## cyclo[C(CH)CCHCHCH]* → CHCCHCHCHC* on Si-terminated IrSi(011) (b < a < c)
optB88-vdW//rev-vdW-DF2 results
remark: not checked against measurements
reaction energy at infinite separation of the adsorbed species: 0.89 eV

## amorphous Ga-Zn mixed oxide with a molar Ga-to-Zn ratio of 1:5, O atom (bonded to 1 Ga and 2 Zn; 3.02 Å from the defect) at an O vacancy holding one H (charge -1; as H on metal; the missing O was bonded to 4 Zn; nearest metals Zn at 1.4 Å, Zn at 1.6 Å, Zn at 1.8 Å, Zn at 2.2 Å and Zn at 3.6 Å)
r2SCAN results
remark: not checked against measurements; a learned potential made the glass; metals trap two of the electrons, and in HSE06 such forms are almost never as stable as charge +1; without the cell's charged background, about 0.2 eV higher per unit of positive charge; with the core hole its sign may differ
ΔE_B(O 1s, initial state) with respect to the pristine-film O average: -0.12 eV
initial-state O 1s core-level binding energy shift relative to the same atom in the defect-free structure: -0.01 eV

## zinc-blende GeSi (F-43m, cubic), Mg_i center, modeled as ordered, q = +2 defects at 1E20/cm³, no phonon scattering by electrons or holes
PBEsol (partly with r²SCAN force constants) + T-matrix and Boltzmann transport results
remark: the same calculation in r2SCAN missed its lab check on dopants that give free carriers; the real, disordered material conducts heat much less well
phononic thermal conductivity k_ph at 200 K: 110 W/(m K)
phononic thermal conductivity k_ph at 400 K: 56.7 W/(m K)
phononic thermal conductivity k_ph at 600 K: 38.3 W/(m K)

## one adsorbed Au atom on an Mo(110) substrate
r²SCAN+rVV10 results
remark: this method missed its lab check on barriers
E_d (hopping, easiest direction): 0.236 eV

## gaseous Al(CF3)Cl2, name: dichloro(trifluoromethyl)aluminium
CCSD(T)//ωB97X-D3(BJ) results
vertical ionization potential: 12.02 eV
adiabatic ionization potential: 10.67 eV

## the gas-phase dissociative ionization e⁻ + TaCl3Br2 → TaCl3Br⁺ + Br + 2 e⁻
B2GP-PLYP-D3(BJ)//ωB97X-D3(BJ) results
remark: not checked against measurements
minimum energy thermochemically required for the reaction at 0 K: 10.04 eV

## bare Ru(0001), reaction [C4H9N]H* + HfCp(NMe2)3 → [C4H9N]Hf(C5H5)(NMe2)2* + HNMe2 (HfCp(NMe2)3 = (cyclopentadienyl)tris(dimethylamido)hafnium) at a full inhibitor layer of butylamine (bound by BuNH2 → C4H10N* + ½ H2; 2.5 per nm²), 1.57 nm² cell, gas at 10 Pa
transition-state theory on rev-vdW-DF2//r²SCAN+rVV10 results
remark: not checked against measurements; an unconfirmed saddle; with estimated vibrations
common logarithm of the forward reaction rate coefficient (per second, from the adsorbed state) at 250 °C: -3.3

## the aqueous cleavage of the Si-Si bond of SiH(OH)-Si on an edge of a ten-atom cage cut from silicon and capped with H, as on a (100) face (a cluster model of silicon) by OH⁻, 3 further explicit waters, etchant at 1 mol/L, associative path
r²SCAN-D4/SMD//B3LYP-D4 results
remark: this method missed its lab check; the change with temperature is unreliable
log10 of the reaction rate per bond in 1/s from the Eyring equation at 80 °C with 1 M etchant: 3.7

## the gas-phase reaction Ga(NEtMe)3 → GaH(NEtMe)2 + MeN=CHMe
PBE0-D3(BJ) results
remark: not checked against measurements
298 K reaction enthalpy: 93.5 kJ/mol
entropy change of the reaction at 298 K and 1 bar: 177 J/(mol K)

## InAl7N8 (Cm, monoclinic), Sb_Al center, ordered-alloy cell, site 2a, N coordination number 4, mean interatomic distance to these N atoms 1.91 Å
r²SCAN with HSE06 band edges results
remark: such peaks were too low in GaN
PL peak position for radiative hole capture by the +1 charge state: 1.66 eV

## 2H-WS2 (P6_3/mmc, hexagonal), H_i center, 2H polytype, at the measured lattice, charge +1, atom: S with 3 W at 2.40 to 2.44 Å, 2.4 Å from the defect
r2SCAN results
ground-state partial charge on sulfur from Bader analysis: -0.63 e
defect-induced change in the Bader charge on sulfur: 0.05 e

## anatase TiO2 supercell of 8 formula units with 2 Ti replaced by Al and 1 O vacancy, lowest arrangement found, (101) film at -2% biaxial strain, space group P-1
HSE06 on r²SCAN+rVV10 geometries results
remark: not checked against measurements; the anatase cell is partly reconstructed; functionals give different space groups; for one orientation of the dopants
calculated energy gap: 4.38 eV